DFT results

the reaction Si(CH3)(N(C(CH3)(NCH3))(CH3))* → SiN(C(CH3)(NCH3))(CH3)* + CH3* on Ru(0001); optB88-vdW//rev-vdW-DF2 (remark: the same calculation in rev-vdW-DF2 missed its lab check); forward activation barrier from the adsorbed reactant: 1.28 eV
the reaction SiHBr* → SiH* + Br* on Si-terminated tetragonal MoSi2(112); r2SCAN+rVV10//rev-vdW-DF2 (remark: the same calculation in rev-vdW-DF2 missed its lab check); forward activation barrier from the adsorbed reactant: 0.21 eV